First-principles data

wurtzite SiC, sheared by +1.5% between the [11̄00] and [0001] axes / DFT-PBEsol / hole mass (harmonic mean over directions) 0.706 m_e / energy relative to the unstrained cell 1.090 meV/atom / shear stress 2.248 GPa [expt.: unstrained SiC (alpha, wurtzite, P63mc): hole mass 1 m_e (300 K)]